Relaxed structures from a DFT study of Ir on Al's site in Al7BN8 (Cm)

They can include metastable forms and reference structures, such as a clean host or a free molecule. Learned potentials proposed many of the starting structures, and made any amorphous part.

A periodic cell (Al41B6IrN48, charge +1, atomic moments summing to 0.9 μB), relaxed in r2SCAN with forces of up to 0.25 eV/Å left:
96
Lattice="9.7657 0 0.0055 4.8829 -9.1373 0.0027 -0.0177 0 -10.5579" pbc="T T T"
N 12.892 -6.108 -10.525
N 8.019 -3.03 -10.544
Al 9.894 -3.04 -10.537
Al 7.351 -4.495 -9.653
N 5.529 -7.617 -9.624
Ir 7.589 -7.605 -9.57
N 10.245 -7.586 -9.621
Al 12.218 -7.575 -9.63
Al 2.492 -4.605 -9.642
N 10.374 -4.594 -9.637
N 5.481 -4.541 -9.638
N 5.501 -1.556 -9.631
Al 7.383 -1.555 -9.635
Al 2.467 -1.518 -9.619
N 10.366 -1.487 -9.626
Al 4.942 -4.588 -7.858
Al 9.835 -4.565 -7.858
Al 4.952 -1.527 -7.853
Al 4.955 -7.619 -7.828
Al 9.867 -7.641 -7.782
N 12.792 -7.509 -7.807
N 3.029 -4.709 -7.798
N 7.917 -4.471 -7.817
N 7.917 -1.669 -7.797
Al 9.829 -1.546 -7.843
N 3.033 -1.41 -7.79
N 7.941 -7.818 -7.586
N 5.533 -6.097 -6.99
N 10.589 -6.091 -7.007
B 12.22 -6.083 -6.985
Al 2.494 -3.062 -6.977
N 5.702 -3.058 -7.019
N 10.421 -3.057 -6.993
B 7.327 -3.043 -6.994
N 0.814 -0.02 -6.996
N 5.553 -0.029 -6.979
Al 7.39 -0.025 -6.974
Al 7.361 -6.061 -6.934
B 2.431 -0.046 -6.916
N 12.742 -6.1 -5.4
N 7.86 -3.051 -5.413
N 2.974 -0.035 -5.359
Al 4.871 -6.098 -5.272
N 3.135 -3.055 -5.256
Al 5.009 -3.053 -5.26
Al 9.759 -3.052 -5.277
Al 4.878 -0.02 -5.263
N 8.017 -0.008 -5.252
N 8.023 -6.09 -5.238
Al 9.899 -6.091 -5.246
Al 0.12 -0.011 -5.243
Al 12.255 -7.655 -4.372
N 5.496 -7.595 -4.361
Al 7.374 -7.59 -4.371
N 10.376 -7.647 -4.364
N 5.492 -4.599 -4.364
Al 7.37 -4.59 -4.377
Al 2.496 -4.543 -4.37
N 10.384 -4.544 -4.359
Al 2.485 -1.583 -4.353
N 5.499 -1.513 -4.354
Al 7.377 -1.499 -4.368
N 10.372 -1.559 -4.345
Al 4.948 -7.621 -2.59
Al 9.84 -7.6 -2.591
N 7.923 -4.669 -2.553
Al 9.845 -4.571 -2.589
Al 4.951 -4.546 -2.59
Al 4.959 -1.54 -2.584
Al 9.835 -1.513 -2.571
N 12.804 -7.745 -2.526
N 7.92 -7.48 -2.537
N 3.04 -4.442 -2.521
N 3.039 -1.656 -2.513
N 7.924 -1.386 -2.519
Al 7.365 -9.126 -1.758
N 10.607 -9.133 -1.757
B 12.229 -9.13 -1.752
N 5.697 -6.083 -1.765
B 7.324 -6.058 -1.788
N 5.537 -9.129 -1.713
N 10.442 -6.091 -1.732
Al 12.281 -6.094 -1.708
B 2.454 -3.047 -1.722
N 5.546 -3.043 -1.713
Al 7.386 -3.035 -1.71
N 10.594 -3.042 -1.733
N 7.878 -5.978 -0.28
N 12.737 -9.117 -0.097
N 2.984 -3.047 -0.117
N 3.2 -0.079 -0.053
Al 5.034 -6.074 -0.002
Al 9.774 -6.05 -0.038
Al 4.883 -3.044 -0.001
Al 0.005 0 -0.002
Al 5.092 -0.036 -0.012

A periodic cell (Al41B6IrN48, charge +3, atomic moments summing to 0.8 μB), relaxed in r2SCAN with forces of up to 0.22 eV/Å left:
96
Lattice="9.7657 0 0.0055 4.8829 -9.1373 0.0027 -0.0177 0 -10.5579" pbc="T T T"
N 12.935 -6.105 -10.549
Al 9.854 -6.048 -10.539
Al 9.885 -3.051 -10.537
N 8.008 -3.041 -10.546
N 7.954 -5.993 -10.438
N 10.373 -7.595 -9.653
Al 12.285 -7.59 -9.66
N 5.562 -7.622 -9.644
Ir 7.552 -7.6 -9.574
Al 2.523 -4.611 -9.641
N 10.411 -4.571 -9.614
N 5.477 -4.532 -9.642
Al 7.332 -4.425 -9.557
Al 2.444 -1.554 -9.612
N 5.466 -1.549 -9.633
Al 7.363 -1.548 -9.647
N 10.355 -1.49 -9.626
Al 4.937 -4.576 -7.859
Al 9.783 -1.575 -7.859
Al 4.968 -7.631 -7.81
Al 10.014 -7.565 -7.838
N 12.825 -7.529 -7.825
N 8.108 -7.396 -7.843
N 3.044 -4.713 -7.794
Al 9.835 -4.542 -7.849
N 7.914 -4.345 -7.767
N 7.89 -1.642 -7.804
Al 4.951 -1.509 -7.846
N 2.996 -1.42 -7.753
N 10.41 -9.125 -7.002
N 5.54 -6.096 -7.005
N 10.634 -6.045 -6.997
B 12.234 -6.037 -6.963
Al 2.479 -3.118 -6.953
N 5.685 -3.039 -7.019
B 7.325 -3.006 -6.989
N 10.416 -3.045 -6.979
N 0.836 -0.07 -6.991
Al 7.376 -0.014 -6.983
Al 7.35 -5.92 -6.949
B 2.305 -0.417 -6.785
N 12.739 -6.095 -5.4
N 7.847 -3.024 -5.401
N 2.945 -0.082 -5.428
Al 4.861 -6.095 -5.283
N 8.01 -6.09 -5.27
Al 9.888 -6.086 -5.259
Al 4.993 -3.047 -5.265
Al 9.744 -3.049 -5.266
Al 4.87 -0.019 -5.291
N 7.99 -0.006 -5.259
N 3.119 -3.068 -5.242
Al 0.078 -0.026 -5.229
Al 7.344 -7.609 -4.465
Al 12.227 -7.651 -4.386
N 5.48 -7.605 -4.386
N 10.34 -7.647 -4.376
Al 2.473 -4.553 -4.361
N 5.487 -4.596 -4.379
Al 7.359 -4.574 -4.416
N 10.361 -4.549 -4.353
N 5.472 -1.502 -4.365
Al 7.35 -1.491 -4.365
Al 2.469 -1.618 -4.321
N 10.365 -1.559 -4.338
Al 4.911 -7.649 -2.622
Al 9.833 -7.592 -2.6
N 7.881 -7.457 -2.585
N 7.886 -4.74 -2.562
Al 9.835 -4.588 -2.585
Al 4.92 -4.525 -2.618
Al 4.95 -1.537 -2.592
Al 9.812 -1.527 -2.573
N 12.777 -7.752 -2.538
N 3.018 -4.44 -2.516
N 3.031 -1.645 -2.5
N 7.901 -1.4 -2.521
B 7.218 -6.091 -2.164
Al 7.342 -9.128 -1.779
N 10.575 -9.132 -1.764
N 5.723 -6.094 -1.826
B 7.336 -0.004 -1.765
N 5.524 -9.13 -1.726
N 10.418 -6.094 -1.714
Al 12.266 -6.1 -1.713
B 2.435 -3.058 -1.714
Al 7.362 -3.056 -1.707
N 10.572 -3.052 -1.732
N 5.53 -3.049 -1.723
N 2.979 -3.043 -0.115
N 7.865 0.001 -0.125
Al 5.063 -6.046 -0.039
Al 4.873 -3.038 -0.013
N 3.146 -0.043 -0.012
Al 5.116 -0.018 -0.009
Al 9.753 -0.037 -0.023

A periodic cell (Al41B6IrN48, atomic moments summing to 1.6 μB), relaxed in r2SCAN with forces of up to 0.27 eV/Å left:
96
Lattice="9.7657 0 0.0055 4.8829 -9.1373 0.0027 -0.0177 0 -10.5579" pbc="T T T"
Al 5.017 -6.075 -10.542
N 12.905 -6.1 -10.522
N 8.016 -3.056 -10.536
Al 9.895 -3.059 -10.534
N 3.145 -0.017 -10.538
Al 5.013 -0.014 -10.542
N 5.583 -7.667 -9.73
Al 12.223 -7.588 -9.668
Al 7.371 -1.571 -9.65
Al 7.455 -7.656 -9.626
N 10.351 -7.593 -9.645
Al 2.484 -4.601 -9.633
N 10.369 -4.601 -9.626
N 5.484 -4.544 -9.629
Al 7.366 -4.541 -9.638
N 5.498 -1.556 -9.639
Al 2.499 -1.498 -9.639
N 10.385 -1.518 -9.64
Ir 4.684 -7.816 -7.953
Al 4.926 -4.584 -7.853
Al 4.976 -1.52 -7.857
Al 9.82 -1.513 -7.872
N 7.963 -7.75 -7.782
Al 9.878 -7.609 -7.839
N 3.009 -4.656 -7.787
N 7.895 -4.45 -7.794
Al 9.804 -4.531 -7.85
N 7.902 -1.68 -7.803
N 3.074 -1.397 -7.798
N 12.533 -7.326 -7.749
N 5.527 -6.076 -6.972
Al 7.37 -6.123 -6.981
N 10.528 -6.033 -6.981
B 12.143 -6 -6.961
N 5.703 -3.057 -7.008
B 7.323 -3.07 -6.995
Al 2.491 -3.016 -6.976
N 10.414 -3.025 -6.995
N 0.954 -0.075 -6.984
B 2.538 0.001 -6.995
N 5.554 -0.006 -6.987
Al 7.39 -0.023 -6.993
N 7.897 -9.136 -5.374
N 12.726 -6.063 -5.374
N 7.862 -3.048 -5.397
Al 9.783 -9.135 -5.265
N 12.925 -9.124 -5.266
Al 4.862 -6.089 -5.267
Al 5.01 -3.045 -5.255
Al 9.762 -3.042 -5.279
Al 5.04 -9.13 -5.241
N 8.002 -6.091 -5.246
Al 9.87 -6.076 -5.234
N 3.134 -3.038 -5.249
Al 7.384 -7.581 -4.356
N 10.385 -7.629 -4.352
Al 12.262 -7.633 -4.366
N 5.494 -4.589 -4.35
Al 7.373 -4.6 -4.364
Al 2.49 -4.521 -4.352
Al 2.508 -1.55 -4.36
N 5.513 -1.498 -4.355
Al 7.391 -1.49 -4.373
N 10.39 -1.548 -4.354
N 5.5 -7.583 -4.348
N 10.374 -4.531 -4.342
Al 4.961 -7.632 -2.573
Al 9.847 -7.604 -2.573
Al 4.962 -4.556 -2.575
Al 9.84 -4.578 -2.57
Al 4.965 -1.536 -2.579
Al 9.849 -1.518 -2.578
N 12.809 -7.744 -2.518
N 7.93 -7.491 -2.512
N 7.924 -4.7 -2.518
N 3.046 -4.44 -2.511
N 3.048 -1.652 -2.517
N 7.931 -1.401 -2.526
N 5.716 -6.094 -1.736
B 7.35 -6.097 -1.717
N 10.438 -6.09 -1.711
Al 12.278 -6.093 -1.697
B 2.466 -3.053 -1.715
N 5.552 -3.045 -1.711
Al 7.393 -3.05 -1.703
N 10.598 -3.049 -1.732
N 0.668 -0.008 -1.723
Al 2.509 -0.005 -1.697
N 5.718 -0.002 -1.743
B 7.342 -0.005 -1.73
N 7.878 -6.091 -0.117
N 2.991 -3.055 -0.117
N 7.866 -0.01 -0.13
Al 9.772 -6.086 0.001
Al 4.887 -3.049 0.003
Al 9.765 -0.038 -0.002

A periodic cell (Al41B6IrN48, charge +2), relaxed in r2SCAN with forces of up to 0.22 eV/Å left:
96
Lattice="9.7657 0 0.0055 4.8829 -9.1373 0.0027 -0.0177 0 -10.5579" pbc="T T T"
N 12.883 -6.095 -10.522
N 8.007 -3.059 -10.534
Al 9.881 -3.05 -10.532
Al 4.855 -3.037 -10.549
N 3.144 -0.011 -10.54
Al 5.015 -0.008 -10.54
N 5.548 -7.658 -9.774
Al 12.267 -7.654 -9.764
Al 7.446 -7.639 -9.694
Al 7.356 -1.576 -9.66
N 10.389 -7.586 -9.616
Al 2.461 -4.61 -9.637
N 10.362 -4.592 -9.617
N 5.462 -4.549 -9.613
Al 7.359 -4.542 -9.649
Al 2.484 -1.482 -9.64
N 5.485 -1.549 -9.627
N 10.358 -1.49 -9.621
N 13.039 -7.99 -8.097
Ir 5.126 -7.648 -7.855
Al 4.914 -4.513 -7.854
Al 9.801 -4.518 -7.864
Al 9.767 -1.589 -7.877
Al 4.972 -1.496 -7.855
N 7.862 -7.713 -7.795
Al 9.864 -7.592 -7.842
N 7.904 -4.452 -7.801
N 7.88 -1.748 -7.79
N 3.059 -1.375 -7.78
N 2.99 -4.67 -7.728
N 10.439 -9.106 -6.991
Al 7.428 -6.048 -6.956
N 10.603 -6.018 -6.964
B 7.324 -3.064 -6.992
N 5.683 -3.04 -6.996
N 10.414 -3.036 -6.976
N 0.897 -0.116 -6.965
B 2.525 -0.076 -6.952
Al 7.392 -0.118 -6.981
N 5.55 -6.006 -6.938
Al 2.48 -2.969 -6.943
B 12.07 -5.67 -6.755
N 12.704 -6.016 -5.396
N 7.849 -3.051 -5.396
N 2.994 0.001 -5.4
Al 9.776 -9.127 -5.262
N 12.888 -9.128 -5.258
Al 9.742 -3.038 -5.258
Al 4.837 -6.054 -5.212
N 8.005 -6.081 -5.235
Al 9.865 -6.071 -5.194
N 3.124 -3.023 -5.233
Al 4.999 -3.028 -5.238
Al 0.091 -0.009 -5.196
N 5.477 -7.574 -4.376
Al 7.371 -7.577 -4.357
Al 12.228 -7.639 -4.366
N 5.489 -1.486 -4.352
Al 7.363 -1.498 -4.362
N 10.365 -7.625 -4.35
N 5.484 -4.575 -4.342
Al 7.366 -4.588 -4.345
Al 2.468 -4.466 -4.292
N 10.366 -4.522 -4.326
Al 2.497 -1.539 -4.336
N 10.382 -1.546 -4.347
Al 4.947 -7.62 -2.579
Al 9.833 -7.602 -2.566
Al 9.821 -4.575 -2.55
Al 4.954 -4.542 -2.56
Al 4.95 -1.532 -2.57
Al 9.834 -1.523 -2.573
N 12.802 -7.725 -2.543
N 7.914 -7.488 -2.52
N 7.91 -4.699 -2.512
N 3.039 -4.428 -2.489
N 3.035 -1.653 -2.505
N 7.918 -1.41 -2.543
N 5.707 -6.088 -1.742
B 7.345 -6.087 -1.728
N 10.426 -6.09 -1.706
Al 12.263 -6.088 -1.705
B 2.451 -3.04 -1.7
N 5.541 -3.039 -1.699
Al 7.38 -3.047 -1.7
N 10.589 -3.043 -1.72
N 0.661 0.001 -1.737
Al 2.503 -0.002 -1.703
N 5.7 0.001 -1.746
B 7.328 -0.037 -1.75
N 7.848 -0.052 -0.212
N 7.88 -6.082 -0.126
N 2.975 -3.049 -0.084
Al 4.996 -6.05 -0.014
Al 9.78 -6.084 0.006
Al 9.728 -0.055 -0.046

A periodic cell (Al41B6IrN48, charge +4), relaxed in r2SCAN with forces of up to 0.19 eV/Å left:
96
Lattice="9.7657 0 0.0055 4.8829 -9.1373 0.0027 -0.0177 0 -10.5579" pbc="T T T"
N 3.142 -0.01 -10.553
N 12.899 -6.096 -10.517
N 8.009 -3.05 -10.539
Al 9.883 -3.054 -10.545
Al 5.021 -0.012 -10.549
N 5.56 -7.695 -9.755
Al 12.236 -7.624 -9.773
Al 7.513 -7.622 -9.722
Al 7.36 -4.53 -9.66
Al 7.335 -1.588 -9.661
Al 2.49 -1.484 -9.65
N 10.371 -7.579 -9.614
Al 2.457 -4.598 -9.645
N 5.466 -4.55 -9.618
N 10.36 -4.588 -9.62
N 5.47 -1.552 -9.63
N 10.366 -1.492 -9.628
N 13.128 -7.951 -8.069
Ir 5.202 -7.659 -7.909
Al 4.902 -4.486 -7.874
Al 9.799 -4.516 -7.87
Al 9.753 -1.625 -7.903
Al 4.966 -1.488 -7.858
N 7.825 -7.703 -7.811
Al 9.865 -7.577 -7.84
N 7.885 -4.44 -7.801
N 7.88 -1.733 -7.803
N 3.05 -1.357 -7.785
N 2.989 -4.67 -7.733
N 10.444 -9.091 -7.002
N 5.485 -6.06 -6.973
Al 7.437 -6.035 -6.961
N 10.599 -6.015 -6.969
B 7.312 -3.06 -6.983
N 5.68 -3.038 -7
N 10.412 -3.033 -6.981
N 0.914 -0.074 -7.012
B 2.552 -0.062 -6.954
Al 7.387 -0.138 -6.965
Al 2.478 -2.959 -6.944
B 12.062 -5.652 -6.752
N 7.872 -9.128 -5.413
N 12.697 -6.019 -5.407
N 7.844 -3.04 -5.402
Al 9.776 -9.123 -5.264
N 12.883 -9.121 -5.26
Al 9.738 -3.039 -5.263
Al 4.818 -6.059 -5.192
N 7.988 -6.076 -5.248
Al 9.857 -6.067 -5.196
N 3.121 -3.023 -5.24
Al 4.993 -3.022 -5.24
Al 0.073 -0.004 -5.175
N 5.476 -7.573 -4.383
Al 7.371 -7.573 -4.361
N 10.353 -7.62 -4.352
Al 12.213 -7.635 -4.368
N 5.481 -4.577 -4.36
N 5.486 -1.48 -4.355
Al 7.356 -1.494 -4.359
N 10.382 -1.54 -4.367
Al 7.362 -4.579 -4.348
Al 2.461 -4.457 -4.293
N 10.36 -4.522 -4.336
Al 2.499 -1.538 -4.345
Al 4.946 -7.62 -2.585
Al 9.829 -7.594 -2.567
Al 9.823 -4.573 -2.557
Al 4.952 -4.533 -2.576
Al 4.948 -1.529 -2.573
Al 9.84 -1.522 -2.588
N 12.796 -7.736 -2.538
N 7.912 -7.479 -2.525
N 7.909 -4.696 -2.52
N 3.041 -4.432 -2.496
N 3.032 -1.652 -2.511
N 7.92 -1.386 -2.532
N 5.709 -6.091 -1.753
B 7.348 -6.078 -1.75
B 7.323 -0.012 -1.795
N 5.546 -9.135 -1.742
Al 7.388 -9.135 -1.716
N 10.596 -9.13 -1.745
N 10.429 -6.086 -1.706
Al 12.265 -6.082 -1.71
B 2.448 -3.029 -1.707
N 5.542 -3.037 -1.708
Al 7.379 -3.043 -1.704
N 10.589 -3.037 -1.732
N 7.876 -6.07 -0.136
N 2.971 -3.048 -0.096
Al 9.716 -0.099 -0.077
N 7.848 -0.042 -0.15
Al 9.777 -6.066 -0.004
Al 5.004 -6.021 -0.044
Al 4.865 -3.035 -0.007

A periodic cell (Al41B6IrN48, charge -2), relaxed in r2SCAN with forces of up to 0.29 eV/Å left:
96
Lattice="9.7657 0 0.0055 4.8829 -9.1373 0.0027 -0.0177 0 -10.5579" pbc="T T T"
Al 5.036 -6.128 -10.493
Al 9.787 -6.104 -10.549
N 12.914 -6.115 -10.522
Al 4.884 -3.058 -10.549
N 8.025 -3.07 -10.542
Al 9.904 -3.061 -10.533
N 3.185 -0.029 -10.538
Al 5.049 -0.018 -10.547
Al 9.738 -0.002 -10.479
N 5.654 -7.677 -9.707
N 10.411 -7.606 -9.657
N 5.527 -1.564 -9.65
N 10.405 -1.536 -9.653
Al 7.471 -7.673 -9.602
Al 12.317 -7.658 -9.633
Al 2.499 -4.619 -9.625
N 5.491 -4.551 -9.631
Al 7.373 -4.558 -9.638
N 10.383 -4.605 -9.625
Al 7.405 -1.567 -9.645
Al 2.51 -1.501 -9.638
Ir 4.451 -7.861 -7.985
Al 5.003 -1.522 -7.864
Al 9.787 -1.398 -7.892
N 8.039 -7.745 -7.779
Al 9.994 -7.58 -7.829
N 3.006 -4.615 -7.779
Al 4.937 -4.613 -7.838
N 7.901 -4.478 -7.806
Al 9.795 -4.485 -7.847
N 7.872 -1.792 -7.785
N 3.113 -1.396 -7.819
N 12.422 -7.227 -7.666
B 7.421 -9.109 -7.027
N 5.544 -6.059 -6.963
Al 7.355 -6.143 -6.986
N 5.688 -3.064 -7.01
B 7.317 -3.092 -7.03
Al 2.481 -2.975 -6.987
N 10.402 -2.965 -7.011
Al 7.454 -0.061 -7.039
N 1.001 -0.04 -7.01
N 5.596 -0.019 -6.991
N 10.504 -5.952 -6.946
B 12.123 -5.931 -6.93
N 7.924 -9.129 -5.366
N 7.866 -3.07 -5.384
Al 5.042 -9.095 -5.319
Al 9.805 -9.135 -5.281
Al 4.873 -6.09 -5.298
N 12.726 -6.029 -5.339
Al 5.008 -3.053 -5.261
Al 9.763 -3.014 -5.289
N 8.031 -0.009 -5.262
N 8.001 -6.096 -5.234
Al 9.859 -6.054 -5.223
N 3.127 -3.023 -5.249
Al 7.383 -7.588 -4.357
N 10.395 -7.62 -4.362
Al 12.277 -7.632 -4.387
Al 7.364 -4.607 -4.364
Al 2.504 -1.529 -4.366
N 5.515 -1.506 -4.36
Al 7.396 -1.506 -4.386
N 10.391 -1.516 -4.362
N 5.502 -7.582 -4.344
N 5.487 -4.588 -4.332
Al 2.492 -4.504 -4.338
N 10.375 -4.506 -4.334
Al 4.971 -7.643 -2.566
Al 9.856 -7.61 -2.584
Al 4.97 -4.568 -2.56
Al 9.845 -4.577 -2.567
Al 4.964 -1.544 -2.588
Al 9.855 -1.506 -2.581
N 7.938 -1.429 -2.551
N 12.819 -7.743 -2.54
N 7.939 -7.5 -2.508
N 7.931 -4.708 -2.514
N 3.051 -4.44 -2.499
N 3.05 -1.653 -2.517
N 5.715 -0.011 -1.767
N 5.724 -6.1 -1.717
B 7.361 -6.105 -1.701
N 10.449 -6.095 -1.718
Al 12.293 -6.11 -1.692
B 2.474 -3.059 -1.708
Al 7.401 -3.055 -1.706
N 5.559 -3.048 -1.711
N 10.604 -3.05 -1.732
N 0.666 -0.014 -1.694
Al 2.506 -0.007 -1.679
B 7.355 -0.03 -1.745
N 7.855 -0.046 -0.228
N 7.912 -6.1 -0.12
N 3.005 -3.064 -0.118

A periodic cell (Al41B6IrN48, charge -4), relaxed in r2SCAN with forces of up to 0.26 eV/Å left:
96
Lattice="9.7657 0 0.0055 4.8829 -9.1373 0.0027 -0.0177 0 -10.5579" pbc="T T T"
Al 4.876 -3.044 -10.551
Al 5.019 -6.113 -10.512
N 12.902 -6.077 -10.535
N 8.014 -3.053 -10.535
Al 9.894 -3.043 -10.537
N 3.187 -0.025 -10.543
Al 5.054 -0.002 -10.545
Al 4.848 -9.1 -10.434
N 5.679 -7.614 -9.829
N 10.421 -7.594 -9.691
N 5.536 -1.556 -9.663
N 10.417 -1.536 -9.662
Al 7.457 -7.653 -9.615
Al 12.374 -7.604 -9.56
Al 2.489 -4.606 -9.621
N 10.375 -4.59 -9.633
N 5.486 -4.535 -9.646
Al 7.366 -4.549 -9.641
Al 2.514 -1.49 -9.633
Al 7.418 -1.534 -9.619
Ir 4.487 -8.013 -7.891
Al 4.921 -4.652 -7.856
Al 9.773 -4.461 -7.857
Al 5.041 -1.529 -7.865
Al 9.763 -1.335 -7.893
N 8.084 -7.747 -7.795
Al 10.1 -7.571 -7.838
N 3.002 -4.591 -7.788
N 7.886 -4.495 -7.813
N 7.837 -1.815 -7.767
N 3.163 -1.415 -7.838
N 12.297 -7.216 -7.713
B 7.464 -9.123 -7.027
Al 12.38 -9.12 -6.991
Al 7.353 -6.172 -7.005
N 5.547 -6.091 -6.994
B 12.073 -5.965 -6.968
N 5.668 -3.096 -7.017
B 7.29 -3.093 -7.045
Al 2.461 -2.956 -7.004
N 10.378 -2.946 -7.026
N 1.115 -0.109 -6.97
N 5.606 -0.035 -6.981
N 10.463 -5.912 -6.935
Al 4.934 -9.022 -5.443
N 7.844 -3.082 -5.376
N 7.976 -9.122 -5.335
Al 4.84 -6.144 -5.348
N 12.703 -6.03 -5.334
Al 4.972 -3.065 -5.279
N 3.091 -3.008 -5.256
Al 9.742 -2.987 -5.303
Al 4.955 0 -5.275
N 7.977 -6.102 -5.237
Al 9.834 -6.043 -5.217
N 7.927 -0.025 -5.165
Al 7.362 -7.604 -4.367
Al 12.251 -7.622 -4.362
N 5.449 -4.607 -4.365
Al 7.327 -4.615 -4.378
Al 2.471 -4.499 -4.355
Al 2.457 -1.498 -4.388
N 5.484 -1.539 -4.35
Al 7.357 -1.532 -4.356
N 10.341 -1.475 -4.39
N 5.485 -7.592 -4.346
N 10.376 -7.599 -4.348
N 10.353 -4.487 -4.341
Al 4.963 -7.637 -2.565
Al 9.831 -7.599 -2.579
Al 4.949 -4.56 -2.591
Al 9.827 -4.559 -2.576
Al 4.934 -1.54 -2.59
Al 9.831 -1.486 -2.604
N 12.808 -7.723 -2.52
N 7.916 -7.489 -2.506
N 7.915 -4.689 -2.527
N 3.033 -4.423 -2.512
N 3.021 -1.64 -2.522
N 7.918 -1.433 -2.528
N 5.698 -0.006 -1.773
Al 7.354 -9.13 -1.663
N 5.711 -6.065 -1.749
B 7.341 -6.085 -1.702
N 10.434 -6.077 -1.732
Al 12.278 -6.094 -1.69
B 2.456 -3.039 -1.717
N 5.539 -3.045 -1.719
Al 7.384 -3.047 -1.695
N 10.586 -3.036 -1.741
N 0.637 -0.016 -1.695
B 7.346 -0.016 -1.722
N 7.847 -0.022 -0.217
N 7.924 -6.066 -0.138
N 2.999 -3.051 -0.13
Al 9.806 -6.096 0.006

A periodic cell (Al41B6IrN48, charge -3, atomic moments summing to 0.8 μB), relaxed in r2SCAN with forces of up to 0.27 eV/Å left:
96
Lattice="9.7657 0 0.0055 4.8829 -9.1373 0.0027 -0.0177 0 -10.5579" pbc="T T T"
Al 9.79 -6.104 -10.551
Al 14.617 -9.12 -10.454
Al 5.031 -6.128 -10.501
N 12.909 -6.101 -10.53
Al 4.882 -3.056 -10.548
N 8.023 -3.065 -10.539
Al 9.902 -3.056 -10.53
N 3.191 -0.033 -10.54
Al 5.056 -0.017 -10.546
N 5.678 -7.65 -9.777
N 10.41 -7.605 -9.674
N 5.533 -1.565 -9.654
N 10.411 -1.537 -9.654
Al 7.471 -7.669 -9.609
Al 12.339 -7.634 -9.592
Al 2.497 -4.618 -9.622
Al 7.371 -4.558 -9.639
N 10.381 -4.603 -9.627
N 5.49 -4.548 -9.637
Al 7.413 -1.554 -9.632
Al 2.513 -1.5 -9.634
Ir 4.462 -7.912 -7.962
Al 9.785 -4.481 -7.85
Al 5.017 -1.532 -7.864
Al 9.775 -1.367 -7.888
N 8.058 -7.755 -7.783
Al 10.042 -7.586 -7.831
N 3.004 -4.614 -7.782
Al 4.93 -4.63 -7.845
N 7.896 -4.49 -7.81
N 7.856 -1.806 -7.774
N 3.133 -1.413 -7.825
N 12.336 -7.238 -7.683
B 7.435 -9.128 -7.017
Al 7.357 -6.163 -6.995
N 5.547 -6.07 -6.971
N 5.681 -3.081 -7.01
B 7.308 -3.098 -7.033
Al 2.473 -2.976 -6.995
N 10.392 -2.964 -7.017
N 1.053 -0.093 -6.968
N 5.596 -0.038 -6.984
Al 7.471 -0.024 -7.029
B 12.099 -5.959 -6.947
N 10.482 -5.939 -6.94
Al 5.013 -9.086 -5.353
N 7.86 -3.08 -5.38
N 7.948 -9.133 -5.345
Al 4.864 -6.109 -5.314
N 12.72 -6.034 -5.338
Al 4.996 -3.06 -5.267
N 3.115 -3.022 -5.252
Al 9.758 -3.01 -5.295
Al 4.935 -0.004 -5.28
N 7.993 -6.103 -5.234
Al 9.85 -6.055 -5.221
N 8.002 -0.019 -5.226
Al 7.377 -7.6 -4.36
N 10.391 -7.617 -4.358
Al 12.271 -7.633 -4.381
Al 7.353 -4.613 -4.369
Al 2.49 -1.524 -4.37
N 5.508 -1.522 -4.354
Al 7.386 -1.519 -4.377
N 10.376 -1.514 -4.361
N 5.497 -7.59 -4.347
N 5.476 -4.596 -4.342
Al 2.487 -4.508 -4.345
N 10.369 -4.506 -4.335
Al 4.971 -7.645 -2.565
Al 9.849 -7.609 -2.583
Al 4.963 -4.568 -2.569
Al 9.84 -4.574 -2.57
Al 4.955 -1.546 -2.587
Al 9.846 -1.504 -2.582
N 12.818 -7.738 -2.535
N 7.933 -7.501 -2.507
N 7.927 -4.702 -2.52
N 3.046 -4.438 -2.505
N 3.042 -1.653 -2.517
N 7.932 -1.434 -2.543
N 5.71 -0.012 -1.771
N 5.722 -6.088 -1.734
B 7.355 -6.101 -1.702
N 10.445 -6.092 -1.724
Al 12.289 -6.108 -1.692
B 2.47 -3.056 -1.709
N 5.553 -3.05 -1.712
Al 7.396 -3.054 -1.702
N 10.599 -3.05 -1.732
N 0.657 -0.019 -1.695
Al 2.495 -0.006 -1.672
B 7.353 -0.027 -1.736
N 7.85 -0.039 -0.226
N 7.921 -6.087 -0.13
N 3.003 -3.063 -0.121
